Calculated properties

monoclinic (P21/c) ZrO2 with N on 1.56% of the anion sites and H on 1.56% of the anion sites, stress-free, Zr32O62NH cell / r2SCAN+rVV10 / mean Bader net atomic charge on zirconium: 2.67 e / mean Bader net atomic charge on oxygen: -1.34 e / mean Bader net atomic charge on hydrogen: -0.62 e / mean Bader net atomic charge on nitrogen: -1.71 e
polar o-ZrO2 with 12.5% of the cations replaced by Sc and 3.12% of the O sites left vacant as compensation, 0% biaxially strained (001) film, disorder represented by a single Zr28Sc4O62 SQS, concerted polarization flip via Pbcm as the oxygens pass between cations from one side of their plane to the other / HSE06 on r2SCAN+rVV10 geometries / calculated bandgap (at the transition state): 4.64 eV
alpha-aluminum oxide, substitutional nickel impurity at the aluminum site (Ni_Al), net charge: -1, number of unpaired electrons: 2 / PBEsol (partly with r2SCAN force constants) + T-matrix (remark: not checked against measurements; the defect's scattering is probably a little low; a charged defect's resonance can depend on the cell's size; leaves out scattering by the defect's spin or reorientation) / f_res,min from the phonon scattering phase shifts, sharp or broad resonance: 7.2 THz
bixbyite indium(III) oxide, interstitial oxygen neighboring a substitutional titanium impurity at the indium site (O_i–Ti_In), charge +2, spin 1/2, on the In site with 6 O at a mean 2.19 Å, about C1 symmetry, nucleus: O with 1 O at 1.31 Å, 1 Ti at 2.09 Å and 1 In at 2.29 Å, 1.31 Å from the atom with the most spin / hybrid DFT (HSE06) / isotropic part of the ¹⁷O hyperfine tensor: -37.7 MHz / ¹⁷O dipolar hyperfine coupling T (A∥ = a_iso + 2T): -74.2 MHz / ¹⁷O NQCC: -13.7 MHz / quadrupolar asymmetry parameter η_Q: 0.67 / local spin population from Voronoi analysis: 0.416 electrons / net s-electron spin within the atom's projector augmented-wave sphere: 0.007 electrons
Cu (Fm-3m), interstitial C next to a vacancy of Cu / r2SCAN + defect scattering theory / residual resistivity per atomic percent in the dilute limit: 8.51 μΩ cm per at.%
freestanding (100)-oriented Hf0.5Zr0.5O2 thin film 4 cation layers thick, cut from the ferroelectric orthorhombic Pca2_1 phase, unpassivated surfaces, lateral cell optimized, polar direction c, Hf and Zr ordered in alternate layers, areas and face polarities refer to the film as cut / r2SCAN+rVV10 (remark: not checked against measurements; the film left that phase as it relaxed, and what it became depends on the search; the k-mesh can miss a band edge) / electron affinity of the positive polar surface: 3.51 eV / χ (P⁻ surface): 3.51 eV
WCl6 adsorbed on (112)-oriented, Si-terminated tetragonal WSi2 after prior adsorption of 6.4 Cl atoms/nm², surface cell area 1.24 nm² / r2SCAN+rVV10//rev-vdW-DF2 (remark: the same calculation in rev-vdW-DF2 missed its lab check on clean surfaces; the surface itself rearranges; it may split as it lands; a ligand has nearly left the adsorbed molecule; the layer has a lower arrangement that the search missed; may include a further rebuilding of the surface) / chemisorption or physisorption energy (negative if bound): -0.83 eV
H_int in a-InGaSnZnO, In:Ga:Sn:Zn = 2:1:1:2, averaged over all O with 2 Sn and 1 Zn nearest neighbours / DFT (r2SCAN) (remark: a learned potential made the glass; not checked against measurements) / energy relative to the mean O site, charge state +1: -0.09 eV
an O vacancy near the interface of amorphous HfO2 on amorphous Al2O3, 1.9 Å into the amorphous HfO2 from interface 1, at a site bonded to 3 Hf / hybrid DFT (HSE06) (remark: one site in one model; the glass itself may hold the carrier; the defect moves or rebonds away from this site; a lower structure may be missing; this method missed its lab check; includes rebonding) / configuration-coordinate difference ΔQ between the +2 and -2 charge states: 30.4 amu^½ Å
the aqueous equilibrium [As(C3H3O4)(OH)2] ⇌ [As(C3H2O4)(OH)2]⁻ + H⁺, ligand, in any protonation state: malonate / ωB97M-V/SMD//B3LYP-D4 with 12 explicit outer waters (remark: this method missed its lab check; the method's mean absolute error on like measurements is 1.6 log units) / −log K_a at 25 °C: 1.9 / ΔG°_rxn(25 °C): 10.6 kJ mol⁻¹
amorphous indium-zinc oxide (5:1 In:Zn), In atom (bonded to 5 O; 3.93 Å from the defect) at interstitial H (charge +1; as a hydroxyl; nearest metals Zn at 2.4 Å, In at 2.7 Å, In at 2.8 Å, In at 3.0 Å and In at 3.5 Å) / DFT (r2SCAN) (remark: not checked against measurements; a learned potential made the glass; without the cell's charged background, about 0.2 eV higher per unit of positive charge; with the core hole its sign may differ) / ΔE_B(In 1s, initial state) with respect to the pristine-film In average: -0.14 eV / initial-state In 1s core-level shift (CLS) from the same atom's binding energy in the pristine structure: -0.03 eV
CH3CHCH_ads → CH3CCH_ads + H_ads on aluminum-terminated NiAl(100) / rev-vdW-DF2 (remark: this method missed its lab check) / activation energy (E_a) relative to the adsorbed reactant state: 0.39 eV
trigonal ditantalum nitride (P-31m), yttrium diffusing by the vacancy mechanism, Ta-site substitutional–vacancy pair, vacancy also on the Ta site / DFT (r2SCAN) (remark: not checked against measurements; activation energies built on it missed their lab check) / E_m in the (001) plane: 3.68 eV / upper-bound activation energy for migration in three dimensions: 4.27 eV / highest saddle-point energy for solute jumps, relative to the most stable solute–vacancy pair: 2.34 eV
β-Ga2O3 (C2/m), F on O's site next to Fe on Ga's site, in its lowest form at each charge / hybrid DFT (HSE06) (remark: the pair may not be bound; the supercell may bias an open shell's anisotropy; not checked against measurements) / strain derivative of the defect formation energy, dE_f/dε, for biaxial tension in the (001) plane, q = +2, E_F at the VBM: 5 meV/% / linear coefficient of E_f(ε) for uniaxial stress in the [100] direction, ε > 0 in tension, charge state +2, ε_F at the VBM: 48 meV/%
wurtzite gallium(III) nitride, substitutional rhenium impurity at the gallium site (Re_Ga), charge +3, spin 1/2, about Cs symmetry, nucleus: Re with 4 N at 1.86 to 1.88 Å, part of the defect and with the most spin / hybrid DFT (HSE06) (remark: transition-metal guests' couplings missed their lab check; the orbital term is left out, and may be large) / anisotropic ¹⁸⁷Re hyperfine constant b (A∥ = a + 2b): -198 MHz
bare Si(001)-2×1, band of the symmetric Si-Cl stretch of Cl bonded to Si (mixed with the motion of the slab's own bonds; Si-Si stretch of Si bonded to three Cl and Si; the lower in wavenumber of 2 such; one mode per cell) at the reacting site after the step SiHCl3(g) → SiCl3* + H* (at the two atoms of one dimer (bare Si and bare Si)), cell area 2.4 nm² / r2SCAN+rVV10 (remark: the product may have lower forms; less sure, as it couples to atoms that were held) / harmonic frequency: 375 cm^-1 / vibrational wavenumber in the harmonic approximation with hydrogen exchanged for deuterium: 373 cm^-1
amorphous indium gallium zinc oxide with an atomic ratio of In:Ga:Zn = 3:1:2, O atom (bonded to 1 In, 1 Ga and 2 Zn; 3.93 Å from the defect) at interstitial H (charge -1; as a hydroxyl; nearest metals Ga at 2.4 Å, Ga at 2.5 Å, In at 2.6 Å, In at 2.7 Å and Zn at 3.2 Å) / DFT (r2SCAN) (remark: such values missed their lab check; a learned potential made the glass; it may ionize in a larger cell; metals trap two of the electrons, and in HSE06 such forms are almost never as stable as charge +1) / ¹⁷O quadrupolar coupling constant C_Q: -4.50 MHz / η_Q: 0.33
gaseous MoO2(OiPr), name: isopropoxodioxomolybdenum / CCSD(T)//ωB97X-D3(BJ) (remark: not checked against measurements) / vertical ionization energy: 8.60 eV / adiabatic ionisation potential (AIP): 8.33 eV / E(neutral) − E(anion) with both at the neutral equilibrium geometry: 1.57 eV / electron affinity E(optimized neutral) − E(optimized anion): 1.86 eV / negative-ion vertical detachment energy: 1.90 eV
gaseous Et2S2, name: diethyl disulfide / G0W0@ωB97X-D3(BJ)//ωB97X-D3(BJ) / binding energy of occupied level 7 counted down from the HOMO, degenerate levels counted once: 13.5 eV / binding energy of occupied level 8 counted down from the HOMO, degenerate levels counted once: 14.0 eV / binding energy of occupied level 9 counted down from the HOMO, degenerate levels counted once: 15.0 eV / binding energy of occupied level 10 counted down from the HOMO, degenerate levels counted once: 15.6 eV / binding energy of occupied level 11 counted down from the HOMO, degenerate levels counted once: 16.1 eV / binding energy of occupied level 12 counted down from the HOMO, degenerate levels counted once: 18.4 eV
gaseous MoOCl(OiPr), name: chloro(isopropoxo)oxomolybdenum / G0W0@ωB97X-D3(BJ)//ωB97X-D3(BJ) (remark: not checked against measurements) / binding energy of occupied level 25 counted down from the HOMO, degenerate levels counted once: 24.6 eV / binding energy of occupied level 26 counted down from the HOMO, degenerate levels counted once: 25.0 eV / binding energy of occupied level 27 counted down from the HOMO, degenerate levels counted once: 27.7 eV / binding energy of occupied level 28 counted down from the HOMO, degenerate levels counted once: 28.3 eV / binding energy of occupied level 29 counted down from the HOMO, degenerate levels counted once: 30.9 eV
IrF6 on Al/Ir-terminated IrAl(110) with 7.8 preadsorbed H atoms/nm², surface cell area 1.02 nm² / rev-vdW-DF2 (remark: the layer rearranges into a higher form than its reference, and a lower one may exist; an adsorbed state may be short-lived) / net QTAIM charge on the adsorbate: -2.37 e / work-function difference between the surface with and without the adsorbate: 1.47 eV / ω_max of the adsorbate (harmonic): 612 cm^-1
amorphous In3GaZn2O8 capped with amorphous HfO2, Hf atom (bonded to 6 O at 2.00 to 2.33 Å; 2.2 Å from the defect's centre; at the interface) at an O vacancy (charge +2; 0.1 Å into the amorphous HfO2 from the interface) in a stack / hybrid DFT (HSE06) (remark: one small model of the interface; includes a wider rearrangement of the stack; atoms move off their sites) / ground-state intrinsic atomic orbital (IAO) charge on the hafnium atom: 1.58 e
amorphous indium-zinc oxide (1:3 In:Zn), O atom (bonded to 1 In and 3 Zn; 3.37 Å from the defect) at an O vacancy (charge 0; the missing O was bonded to 1 In and 3 Zn; nearest metals Zn at 1.5 Å, Zn at 1.5 Å, In at 2.1 Å, Zn at 2.5 Å and Zn at 3.0 Å) / HSE06 on r2SCAN geometries (remark: such values missed their lab check; a learned potential made the glass; it may ionize in a larger cell) / ¹⁷O quadrupolar coupling constant C_Q: -1.50 MHz
thallium-doped Si3Ge (P-4m2) containing 3.8×10²⁰ cm⁻³ of substitutional Tl_Si (1.04% of that sublattice), ordered alloy, charge-neutral dopants repeated periodically, Si_2Ge_2-coordinated site, cell at the pristine-host r2SCAN lattice, site symmetry mm2 (C2v), spin-orbit omitted / TASK on r2SCAN geometries (remark: not checked against measurements; another form is close in energy, and other methods may prefer it; the mass is rough, as the band is strongly mixed) / ratio of doped to pristine band group velocity at the Fermi level, with supercell folding corrected for: 0.88
the aqueous cleavage of the Si-O bond of Si(OH)2-O in the ring Si(OH)2O(SiH2O) (a cluster model of strained SiO2) by HF with H3PO4, 3 further explicit waters, etchant at 1 mol/L, its parts already together, associative path / LC-ωPBE-D3(BJ)/SMD//B3LYP-D4 (remark: this method missed its lab check) / overall free-energy barrier ΔG‡ (25 °C, largest climb from the reactants or any earlier minimum): 22.4 kJ mol⁻¹ / log10 of the per-bond transition state theory rate in s⁻¹ at 25 °C with 1 M preformed etchant complex: 8.9
amorphous indium gallium zinc oxide with an atomic ratio of In:Ga:Zn = 4:1:1, defects: none / LAK on r2SCAN geometries (remark: such values missed their lab check; a learned potential made the glass) / mean ¹⁷O QCC magnitude (C_Q, average of 7 quenched configurations): 3.05 MHz / lowest per-sample mean magnitude of the ¹⁷O nuclear quadrupole coupling constant C_Q across 7 quenched samples: 2.80 MHz / ¹⁷O NMR quadrupolar coupling C_Q (mean absolute value, maximum over 7 melt-quench models): 3.33 MHz / 1σ variation of the mean ¹⁷O C_Q magnitude across 7 quenched samples: 0.17 MHz / mean magnitude of the ⁶⁷Zn nuclear quadrupole coupling constant C_Q, averaged over 7 quenched samples: 22.6 MHz / mean size of the quadrupole coupling C_Q of ⁶⁷Zn, lowest of 7 quenched samples: 17.5 MHz
orthorhombic InNi2Lu2 (Cmmm), cell chosen so that a < b / r2SCAN + Boltzmann transport (remark: this method missed its lab check) / electron mean free path in the a direction at 295 K, as the ρλ product over the electron-phonon resistivity: 9.48 nm / EMFP at 295 K, ∥ b (ρλ product / phonon-limited resistivity): 8.65 nm / λ_c at 295 K, electron mean free path from (ρλ)_c/ρ_ph,c: 9.22 nm / current-weighted electron mean free path along the a axis at 295 K: 10.2 nm / b-axis electron mean free path at 295 K (current-weighted average): 9.09 nm / current-weighted average electronic mean free path in the c direction at 295 K: 9.96 nm
reaction Ni(iPr-amd)2* + H* → Ni(iPr-amd)* + HiPr-amd* on Ni/Si-terminated NiSi(010) (axes b < a < c), HiPr-amd: N,N'-diisopropylacetamidine, iPr-amd: N,N'-diisopropylacetamidinate / RPBE//rev-vdW-DF2 (remark: this method puts whole depositions too far uphill; the surface itself rearranges; may include a sideways shift of the top layer, which this method favours) / Δ_rE for separately adsorbed species: -2.43 eV
amorphous Ga-Zn oxide (Ga:Zn = 5:1), O atom (of a hydroxyl; neighbours Ga at 1.89 Å (which has 4 O), Ga at 1.94 Å (4 O); H at 0.968 Å; 0.97 Å from the defect) at interstitial H (charge +1; as a hydroxyl; nearest metals Ga at 2.5 Å, Ga at 2.6 Å, Ga at 3.1 Å, Ga at 3.4 Å and Ga at 3.5 Å), 1 eV broadening, energy scale calibrated to ZnO's measured peak / r2SCAN with half a core hole (remark: such values missed their lab check; a learned potential made the glass) / onset energy of the oxygen K-edge NEXAFS spectrum at the 0.25 Mb level: 535.00 eV / O K-edge absorption centroid position in the 528–548 eV window: 540.27 eV / E_peak (O K-edge XAS, peak 1 of 3): 537.6 eV / absorption peak position E_peak at the O K edge (peak 2 of 3): 539.5 eV / O K-edge absorption peak energy (3rd of 3 peaks): 543.4 eV
4H-silicon carbide (P63mc), substitutional beryllium impurity at the silicon site neighboring a substitutional arsenic impurity at the silicon site (Be_Si–As_Si), 4H polytype, charge 0, spin 1/2, on the hexagonal site of Si and the quasi-cubic site of Si, about C1 symmetry, nucleus: Si with 4 C at 1.86 to 1.90 Å, 1.86 Å from the atom with the most spin, the 3rd highest in isotropic coupling's size of 3 such / hybrid DFT (HSE06) (remark: the isotropic part lacks core polarization) / eigenvalue of A(²⁹Si) closest to zero: 24.6 MHz / intermediate-magnitude principal value of the ²⁹Si hyperfine tensor: 24.7 MHz / ²⁹Si principal hyperfine coupling constant of largest magnitude: 26.3 MHz
amorphous indium-gallium oxide (1:5 In:Ga), O atom (bonded to 3 Ga at 1.87 to 1.96 Å), defect-free, melt-quenched sample 7 / LAK on r2SCAN geometries (remark: such values missed their lab check; a learned potential made the glass; the sign means little, as η is near 1) / ¹⁷O quadrupolar coupling constant C_Q: 4.26 MHz
reaction SiCl* + H* → HCl* + Si* on Ni-terminated δ-Ni2Si(100) (axes b < a < c) precovered with 15.3 Si per nm², surface cell area 1.05 nm² / harmonic transition-state theory on rev-vdW-DF2 (remark: this method missed its lab check on clean surfaces' barriers; the barrier may be too high, as the path starts above the reactants' lowest state) / log10 of the reverse rate coefficient in s⁻¹ per surface site at 300 °C, for unit coverages of the reacting species: 8.6